Formula & Space group & Functional & Remark & Result \\
\hline
Ba2ZrS2Te2 & I4/mmm & PBEsol & - & VRH shear modulus G 25.32 GPa; isotropic Young's modulus in the Voigt–Reuss–Hill (VRH) scheme 65.00 GPa; elastic constant C11 115.9 GPa; elastic constant C12 36.58 GPa; elastic constant C13 18.03 GPa; elastic constant C33 83.64 GPa \\
LaIrGe2Si & I4mm & MACE-MPA-0 (machine-learned potential) & - & VRH shear modulus G 53.36 GPa; isotropic Young's modulus in the Voigt–Reuss–Hill (VRH) scheme 138.5 GPa; elastic constant C11 183.2 GPa; elastic constant C12 68.41 GPa; elastic constant C13 82.31 GPa; elastic constant C33 196.0 GPa \\
Ga3Al3N5As & P3m1 & PET-MAD-S 1.6 (machine-learned potential) & - & VRH shear modulus G 81.07 GPa; isotropic Young's modulus in the Voigt–Reuss–Hill (VRH) scheme 207.7 GPa; elastic constant C11 255.6 GPa; elastic constant C12 109.2 GPa; elastic constant C13 91.49 GPa; elastic constant C33 333.2 GPa \\
TaNbMn & Imma & HSE06 & doubtful & VRH shear modulus G 65.16 GPa; isotropic Young's modulus in the Voigt–Reuss–Hill (VRH) scheme 169.7 GPa; Voigt-Reuss-Hill Poisson ratio ν_VRH 0.302; longitudinal wave speed cL in a polycrystal 4.622 km s⁻¹; polycrystalline shear wave velocity 2.461 km s⁻¹; Debye temperature from elastic constants 318.9 K \\